Calculated properties

MgIn2SeS3 (C2/m) by r²SCAN+rVV10 -> ionisation energy of a hydrogen-like donor 12.3 meV, donor Bohr radius 44.7 Å, static dielectric constant for point-charge screening 13.0
indium aluminum phosphide (InAl2P3) (Cc) by DFT-HSE06 -> computed electronic band gap 2.32 eV